Calculated properties

## IGZO (InGaZnO4) (P2/m), V_Zn center, Ga and Zn ordered in rows, charge -1, spin 1/2, about Cs symmetry, nucleus: In with 6 O at 2.13 to 2.23 Å, 2.21 Å from the atom with the most spin, mean of 2 alike
PBEsol on HSE06 geometries results
remark: this charge is never the stable one; the isotropic part lacks core polarization
isotropic part of the ¹¹⁵In hyperfine interaction: -128 MHz
axial component of the ¹¹⁵In hyperfine tensor, (A∥ − a_iso)/2: 0.98 MHz

## gas-phase dissociative ionization e⁻ + CF3OH → CF3O⁺ (much stretched) + H + 2 e⁻, parent molecule: trifluoromethanol
ωB97M-V//ωB97X-D3(BJ) results
remark: DFT may falsely share the charge between the ion's pieces
thermochemical onset at 0 K: 17.78 eV

## reaction Al(CH3CH(CH2)CH3)2* + TiCpCl3* → Al(CH3CH(CH2)CH3)2Cl* + TiCpCl2* on Al-terminated γ-TiAl(110)
r2SCAN+rVV10//rev-vdW-DF2 results
remark: this method puts whole depositions too far uphill; the energy of spin polarization is rev-vdW-DF2's; the slab's lower magnetic state isn't used
ΔE_rxn (species adsorbed separately): -1.11 eV

## non-crystalline In2O3, In atom (bonded to 6 O at 2.04 to 2.41 Å), no defects, quench #1
r2SCAN with semicore states results
remark: such values missed their lab check, which had only other elements; a learned potential made the glass
¹¹⁵In nuclear quadrupole coupling constant (C_Q): -290 MHz

## MoNiP8 (P-31c), r2SCAN structure
LAK results
average Fermi velocity: 3.40 ×10⁵ m/s

## methylated amorphous SiO2 (a model of SiOCH), with 2.8 Si-CH3 and 1.4 OH per nm², reaction Ru(tmm)(CO)3 → Ru(tmm)(CO)2* + CO (Ru(tmm)(CO)3 = tricarbonyl(trimethylenemethane)ruthenium) at a full inhibitor layer of butyl(dimethylamino)dimethylsilane (bound by SiMe2(nBu)(NMe2) + H* → SiC6H15* + C2H7N; 0.7 per nm²), 1.45 nm² cell
optB88-vdW//r2SCAN+rVV10 results
remark: not checked against measurements; from a constrained structure, not a true saddle; one patch of a glass that a learned potential made; the slab may have a lower form
ΔETS (vs. separated reactants): 1.05 eV
transition-state energy relative to the adsorbed state: 1.88 eV
inhibitor-induced shift in transition-state energy (inhibited minus uninhibited surface, each at its best site): 0.11 eV

## amorphous In-Ga-Zn-O (In:Ga:Zn = 3:1:2), O atom (bonded to 1 In and 2 Ga; 3.50 Å from the defect) at an O vacancy (charge 0; the missing O was bonded to 2 In and 1 Ga; nearest metals In at 1.7 Å, In at 1.9 Å, Ga at 2.3 Å, In at 3.3 Å and In at 3.7 Å)
HSE06 on r2SCAN geometries results
remark: such values missed their lab check; a learned potential made the glass; it may ionize in a larger cell
¹⁷O C_Q: 5.26 MHz

## o-phase Hf0.5Zr0.5O2 MIM stack (TiN(111) electrodes, O excess of 5.6 atoms nm⁻²), Hf atom (bonded to 6 O at 2.07 to 2.45 Å and 1 C at 2.12 Å; bonded to the added C; 2.8 Å into the orthorhombic Hf0.5Zr0.5O2 from the electrode's outer plane that the polarization points towards) at interstitial C (1.4 Å outside the electrode's outer plane that the polarization points towards) in a stack
PBEsol ΔSCF on r2SCAN geometries results
remark: atoms' shifts narrowly missed their lab check; one small model of the interface; the oxide has a head-to-head domain wall; includes a wider rearrangement of the stack; a final state screened by an electron from the metal, up to 1 eV under the poorly screened one; the oxide's binding energies are probably too high
Hf 4f BE shift vs. HfF4(g) (solid from EF, gas from E_vac): -8.92 eV

## gas-phase ligand-exchange reaction MoOCl3 + SiH(CH3)3 → MoH(O)Cl2 + SiCl(CH3)3
transition-state theory with Eckart tunneling on PBE0-D3(BJ)//ωB97X-D3(BJ) results
remark: not checked against measurements
decadic logarithm of the reaction rate constant in cm³ per molecule per second at 100 °C in the high-pressure limit: -17.7
decadic logarithm of the reaction rate constant in cm³ per molecule per second at 200 °C in the high-pressure limit: -17.3
decadic logarithm of the reaction rate constant in cm³ per molecule per second at 300 °C in the high-pressure limit: -17.0
decadic logarithm of the reaction rate constant in cm³ per molecule per second at 400 °C in the high-pressure limit: -16.7

## (100) surface of antipolar orthorhombic (Pbca) ZrO2, long axis a, with water at a chemical potential of -1.5 eV from a free molecule's energy at 0 K, lowest termination found
r2SCAN+rVV10 results
remark: this method missed its lab check
surface energy: 1.71 J/m²

## reaction IrO2(OH)⁺(g) → IrO(OH)⁺(g) + O(g)
ωB97M-V//ωB97X-D3(BJ) results
remark: not checked against measurements; the double hybrid and the other functionals disagree
energy of dissociation at 0 K: 3.60 eV

## dissociative electron capture by gaseous LaHCl2 to give LaCl2 + H⁻
PBE0-D3(BJ)//ωB97X-D3(BJ) results
remark: not checked against measurements
thermochemical onset at 0 K: 2.19 eV

## one Br atom filling a monovacancy 4.6 Å beneath the Mo(100) surface
BEEF-vdW on rescaled rev-vdW-DF2 geometries results
remark: the same calculation in rev-vdW-DF2 missed its lab check on pure metals
E_sub (Br from HBr(g) − ½H2(g), Mo to Mo(s)): 4.27 eV

## gas-phase reaction Al(CH3CH(CH2)CH3)2Cl → Al(CH3CH(CH2)CH3)(CH3)Cl + CH3CHCH2
transition-state theory on ωB97M-V//PBE0-D3(BJ) with Lindemann falloff results
remark: this method missed its lab check on main-group rates
log10 k(T, p) in s⁻¹ for T = 300 °C, p = 100 Pa, bath gas N2: -0.9

## the gas-phase dissociative ionization e⁻ + ReO2Br → ReOBr⁺ + O + 2 e⁻
B2GP-PLYP-D3(BJ)//ωB97X-D3(BJ) results
remark: not checked against measurements
thermochemical onset at 0 K: 15.92 eV

## a-Ta2O5 slab with 4.7 surface OH per nm², reaction O-H* + Hf(NMe2)4 → O-Hf(NMe2)3* + HNMe2 (Hf(NMe2)4 = tetrakis(dimethylamido)hafnium) at a full inhibitor layer of aniline (bound by aniline + OH* → C6H6N* + H2O; 3.9 per nm²), less one molecule per cell,, slab cell with a surface area of 1.27 nm²
rev-vdW-DF2//r2SCAN+rVV10 results
remark: not checked against measurements; from a constrained structure, not a true saddle; one patch of a glass that a learned potential made; the slab has a lower form; the top may be a constrained point on the way into the layer
ΔETS (vs. separated reactants): -0.57 eV

## an isolated pair of neutral Na and Ti atoms, lowest electronic state found, the interaction energy over the bare nuclei's repulsion
scalar-relativistic r2SCAN results
remark: not checked against measurements
screening function χ at an internuclear separation of 0.125 Å: 0.427
screening function χ at an internuclear separation of 0.15 Å: 0.373
screening function χ at an internuclear separation of 0.2 Å: 0.285
screening function χ at an internuclear separation of 0.25 Å: 0.223
screening function χ at an internuclear separation of 0.3 Å: 0.180
screening function χ at an internuclear separation of 0.35 Å: 0.150

## gaseous Ir(NMe2)3, name: tris(dimethylamido)iridium
binary-encounter-Bethe (BEB) theory on Hartree-Fock orbitals with an ωB97M-V threshold results
remark: not checked against measurements; Hartree-Fock's electronic state may differ from DFT's
maximum total electron-impact ionization cross section: 30.1 Å²
peak position of the electron-impact ionization cross section: 75 eV

## product complex for the gas-phase ligand-exchange reaction TiBr4 + AlI3 → TiBr3I + AlBrI2, calculated as a singlet
r2SCAN-D4//ωB97X-D3(BJ) results
remark: not checked against measurements
enthalpy relative to the separated reactants at 298 K: -36.8 kJ/mol

## magnesia (MgO), P_i center, q = +3
GGA-PBEsol results
on-site IFC of P (softest axis): 34.4 eV/Å²
P self-force constant in the principal direction of intermediate stiffness: 34.4 eV/Å²
on-site spring constant k_max of phosphorus in the direction of greatest stiffness: 46.7 eV/Å²

## a-Al2O3 (7.2 F/nm²), C atom (bonded to 3 H and N; one of 6 alike) of intact adsorbed SiH(NMe2)3, adsorbed at a surface density of 0.90 × 10¹⁴ per cm²
r2SCAN ΔSCF on r2SCAN+rVV10 geometries results
remark: its lab check passed, but had no case like this; one small patch, and a learned potential made the glass; the surface is metastable, as it has a lower form
BE(C 1s) relative to E_vac of the surface prior to adsorption (single-line experimental calibration): 292.07 eV

## gaseous HfCpH3
PBE0-D3(BJ) results
min. d(Hf-C) (central atom–ligand): 2.464 Å
longest center-to-ligand Hf-C distance: 2.475 Å
Hf-H bond distance, center to ligand: 1.850 Å
intrinsic atomic orbital partial charge on the central hafnium: 1.24 e
q_Bader(Hf), central atom: 2.20 e

## zinc-blende GaAs (F-43m), Sn on As's site, charge -1, no free-carrier scattering, 1e20 defects/cm³
r2SCAN + T-matrix and Boltzmann transport results
remark: this method missed its lab check on dopants that give free carriers
lattice thermal conductivity at 300 K with defect scattering from the mass difference only: 37.9 W/m-K

## near-interface Ge2O≡Ge• center with added H in HfO2/Ge(001), 0.3 Å above the lower Ge(001)/HfO2 interface, in the Ge, interface 2
HISS results
remark: one site in one model; a lower structure may be missing; not checked against measurements
passivation reaction energy referenced to molecular H2 (EF at Ge mid-gap, negative = exothermic): -0.71 eV